Calculated properties

We ran LDA on the (100) surface plane of cesium tin mercury telluride (Cs2SnHg2Te4) (space group C2/m) (t_film = 8.1 Å) and found that its E_surf is 0.27 J m-2.